Simulation summary

When CaAg2Ga (R-3m) is calculated with PET-OMat-S (machine-learned potential), the E_form is -0.26 eV/atom.
We ran PET-OMat-S+D3(BJ) (machine-learned potential) on a 2D slab of ordered HfPtS1.5Se2.5 (Cm) (1 ML) and found that its E_form is -0.75 eV/atom.
When ordered Cd0.8Hg0.2S (Imm2) is calculated with PET-MAD-S 1.6 (machine-learned potential), the E_form is -0.71 eV/atom.
When RhGeTe (Pbca) is calculated with DFT-r2SCAN, the E_form is -0.52 eV/atom.
We ran BEEF-vdW on NiWP2 (P6_3/mmc) (remark: doubtful: it includes the strain energy of another functional's geometry) and found that its E_form is -0.43 eV/atom.
When PdSn (P6_3/mmc) is calculated with r²SCAN+rVV10, the E_form is -0.51 eV/atom.
When SrYAgSSe2 (Cmcm) is calculated with DFT-PBEsol, the E_form is -1.59 eV/atom.
We ran optB86b-vdW on Ta5Ga2C3 (R-3m) (remark: doubtful: it includes the strain energy of another functional's geometry) and found that its E_form is -0.60 eV/atom.
We ran SevenNet-0+D3(BJ) (machine-learned potential) on ordered Cd0.25Hg0.75Se (Pmn2_1) and found that its E_form is -0.27 eV/atom.
When Y3ScGe8 (C222) is calculated with DFT-PBEsol, the E_form is -0.54 eV/atom.
We ran BLYP on HfMoN2 (Pnma) (remark: doubtful: it includes the strain energy of another functional's geometry) and found that its E_form is -1.21 eV/atom.
We ran DFT-PBEsol on ZrTi2Pd3GeSi2 (Cm) and found that its E_form is -0.73 eV/atom.
When BaGeAs2 (I-42d) is calculated with GAM (remark: doubtful: it includes the strain energy of another functional's geometry), the E_form is -0.37 eV/atom.
We ran BLYP on Rb2ScSbTe4 (P2/m) (remark: doubtful: it includes the strain energy of another functional's geometry) and found that its E_form is -0.91 eV/atom.
We ran DFT-HSE06 on Fe5Rh3 (Im-3m) (remark: doubtful: it includes the strain energy of another functional's geometry) and found that its E_form is -0.45 eV/atom.
We ran SevenNet-0 (machine-learned potential) on Pd5Ag7 (C2/m) and found that its E_form is -0.04 eV/atom.
We ran PET-OMat-S (machine-learned potential) on Ni18Al4GaSi (I4/mmm) and found that its E_form is -0.41 eV/atom.
We ran rVV10 on a sheet of Sn2Mo2S5Se3 (Cm) (1 layer) and found that its E_form is -0.33 eV/atom.
We ran DFT-r2SCAN on LaScRu2O6 (R3) and found that its E_form is -2.31 eV/atom.
We ran DFT (LDA) on MgZn2Al2 (I4/mmm) (remark: doubtful: it includes the strain energy of another functional's geometry) and found that its E_form is -0.02 eV/atom.
We ran r²SCAN+D3(BJ) on a 2D slab of TiMoSe4 (C2/m) (1 ML) and found that its E_form is -0.79 eV/atom.
We ran rVV10 on Ca2LaInSe2S2 (P2/m) (remark: doubtful: it includes the strain energy of another functional's geometry) and found that its E_form is -1.78 eV/atom.
When La3Ag2NiGaSn2 (Amm2) is calculated with SevenNet-l3i5 (machine-learned potential), the E_form is -0.55 eV/atom.
When a 2D slab of SrMg2I6 (C2/m) (1 ML) is calculated with DFT (LDA) (remark: doubtful: it includes the strain energy of another functional's geometry), the E_form is -1.70 eV/atom.